Simulation summary

| compound | symmetry | system | method | remark | result |
|---|---|---|---|---|---|
| gas-phase dissociation Ni(CO)3(CNMe)⁻ (in loosely held pieces) → Ni(CO)3 + CNMe⁻ (as loosely held pieces) | - | CNMe: methyl isocyanide | ωB97M-V//ωB97X-D3(BJ) | not checked against measurements; the double hybrid and the other functionals disagree | energy of dissociation at 0 K 1.53 eV |
| CH$_{3}$ on C$_{2}$H$_{5}$-precovered Ru(0001) (5.9 C$_{2}$H$_{5}$/nm²) | - | surface cell area 1.02 nm² | rev-vdW-DF2 | - | d(C_ads–Ru_surf), shortest 2.14 Å; carbon–hydrogen bond length in the adsorbate 1.10 Å |
| CH$_{4}$ on the Ni-terminated (100) surface of δ-Ni$_{2}$Si (axes b < a < c) bearing 7.6 CH$_{3}$ species per nm² | - | surface cell area 1.05 nm² | RPBE//rev-vdW-DF2 | the same calculation in rev-vdW-DF2 missed its lab check on clean surfaces; the search may have missed a lower arrangement of the layer | adsorption energy, with more negative values meaning stronger binding 0.04 eV; adsorption energy penalty vs. the clean surface (positive = weaker binding) -0.04 eV |
| diamond cubic Si | Fd-3m | Te on Si's site next to interstitial C, net spin 0 μB at charge +2 and 1 μB at charge +1 | HSE06 + one-dimensional multiphonon theory | the carrier changes its orbital on the way; such values missed their lab check badly, and real capture can be far faster | hole-capture cross section of the +1 charge state at room temperature, direct multiphonon process 7.9e-20 cm²; hole-capture cross section of the +1 charge state at 150 K, direct multiphonon process 8.4e-24 cm²; hole-capture cross section of the +1 charge state at 450 K, direct multiphonon process 1.8e-18 cm²; hole capture coefficient C$_{p}$ at room temperature by direct multiphonon capture, initial charge state +1 1.2e-12 cm³/s; activation energy of the hole capture cross section near 300 K for charge state +1 0.24 eV |
| Si at the Σ3(111)[1$\bar{1}$0] symmetric tilt CTB of fcc Al | - | substitutional at Al site, 2.89 solute atoms/nm² | r²SCAN + Landauer transport | this method missed its lab check on pure metals' clean boundaries; the solute hardly binds there; the solute's site lies off the boundary plane; may not be converged | segregation-induced change in GB specific resistance 0.086 fΩ m²; specific resistance 0.222 fΩ m²; mean electron reflectivity 23.7 %; G/A (Landauer) 1.067 ×10¹⁵ S/m² |
| oxidation of the Si-Si linkage in Si(SiH$_{3}$)(OH)$_{2}$-SiH$_{3}$ (a molecular model of silicon) in aqueous media with H$_{2}$SO$_{5}$ as the oxidant | - | extra explicit H2O: 3, etchant: 1 M and preassociated, oxidation: single-step | PBE0-D3(BJ)/SMD//B3LYP-D4 | this method missed its lab check | TS free energy vs. isolated reactants (2 new Si-O bonds, Si-Si and O-O cleaved, 2 H transfers) at 25 °C 86.4 kJ mol⁻¹ |
| reaction 5 Ti(N(CH3)2)2Cl2(g) + 19 SiH2Cl2(g) → Ti5Si3(s) + 16 SiHCl3(g) + 10 CH3NCH2(g) + 16 H2(g) | - | - | ωB97M-V with measured sublimation enthalpies and rev-vdW-DF2's formation energy of the solid | this method missed its lab check | reaction enthalpy at 298 K 9.65 eV |
| pristine TiN (100) facet | - | O atom (in C9H21O3Ti; bonded to C and Ti, and to Ti of the surface; one of 3 alike) of the adsorbed product of the step Ti(OiPr)4 → Ti(OiPr)3* + OiPr*, θ = 0.86 nm⁻² | PBEsol ΔSCF on r²SCAN+rVV10 geometries | not checked against measurements; not fully relaxed in its magnetic state; the product may have lower forms; the hole is probably overscreened in this small cell | core-level O 1s binding-energy shift (relative to O bonded to C and Ti in gaseous Ti(OiPr)4, after adding the adsorbate-free surface's work function) -1.17 eV |
| PF$_{3}$ adsorbed on the (100) facet of NiAl with Al as the terminating layer | - | - | r²SCAN+rVV10//rev-vdW-DF2 | the same calculation in rev-vdW-DF2 missed its lab check on binding energies | ΔG of adsorption at 200 °C and a pressure of 10 Pa, harmonic adsorbate model -1.35 eV; ΔG of adsorption at 300 °C and a pressure of 10 Pa, harmonic adsorbate model -1.11 eV; ΔG of adsorption at 400 °C and a pressure of 10 Pa, harmonic adsorbate model -0.87 eV |
| otherwise clean Si0.25Ge0.75(001)-2×1 | - | band of the bend of SiH bonded to two Ge and Si (mixed with the bend of SiH bonded to three Ge; the higher in wavenumber of 2 such; one mode per cell) at the reacting site before the step H* + H* → H2(g) (at neighbouring atoms of two dimers in one row (Si-H and Si-H)), cell area 2.5 nm² | GGA-PBEsol | not checked against measurements; rough, from few k-points | IR intensity per cell summed over both in-plane directions 1100 km/mol |
| tetragonal rutile SnO$_{2}$ | - | niobium-gallium pair (Nb$_{Sn}$–Ga$_{Sn}$), charge +1, spin 1/2, about Cs symmetry, nucleus: Nb with 6 O at 1.86 to 2.09 Å, part of the defect, 4.81 Å from the atom with the most spin | DD-PBE0 on HSE06 geometries | - | spin density integrated over the atom's Voronoi cell 0.000 electrons |
| w-AlN with 2.08% As on the anion sublattice | - | free of stress, Al$_{48}$N$_{47}$As per cell, easiest unconstrained route found for 180° polarization switching in 48 formula units | GGA-PBEsol | not checked against measurements | ferroelectric switching barrier 86.6 meV per formula unit |
| the aqueous cleavage of the Si-Si bond of SiHF2-SiH3 (a cluster model of silicon) by NH2O⁻ | - | 3 further explicit waters, etchant at 1 mol/L, an alternative to the lowest path found, associative path | LC-ωPBE-D3(BJ)/SMD//B3LYP-D4 | this method missed its lab check; rough, as a constrained structure stands in for a saddle | Δ‡G at 25 °C (greatest increase from the reactants or any preceding local minimum) 57.8 kJ mol⁻¹ |
| amorphous mixed oxide of indium, gallium and zinc in the atomic proportions 1:4:1 | - | Ga atom (bonded to 5 O; 2.91 Å from the defect) at an O vacancy holding two H (charge +2; as one H on metal and a hydroxyl; the missing O was bonded to 1 In, 1 Ga and 1 Zn; nearest metals Ga at 2.1 Å, Zn at 2.2 Å, In at 2.7 Å, Ga at 2.8 Å and Zn at 3.1 Å) | HSE06 on r²SCAN geometries | such values missed their lab check; a learned potential made the glass | ⁷¹Ga quadrupolar coupling constant C_Q -15.8 MHz |
| AbC BaC-stacked antiparallel heterobilayer of CdI$_{2}$-type ZnCl$_{2}$ (top) and PtS$_{2}$ (bottom) | - | sites labeled bottom to top, uppercase for anions and lowercase for cations, strained to the same lattice parameter | HSE06-D3(BJ) on r²SCAN+rVV10 geometries | not checked against measurements; sensitive to the layer spacing, which this method didn't relax | relative stacking energy (AbC AcB set to zero) 2.15 meV per unit cell |
| SiH$_{3}$SiH$_{2}$/C$_{6}$H$_{6}$-covered tetragonal MoSi$_{2}$(112) (Si-terminated, 1.8 C$_{6}$H$_{6}$/nm²) | - | surface cell area 1.65 nm² | RPBE//rev-vdW-DF2 | the same calculation in rev-vdW-DF2 missed its lab check on clean surfaces; the clean surface's cell may differ in width | adsorption energy penalty vs. the clean surface (positive = weaker binding) 0.40 eV |